DFT results

* CuGaSnS₄ (I-4): DD-r²SCANH with spin-orbit coupling Eg^dir − Eg (DD-r2SCANH) 0.00 eV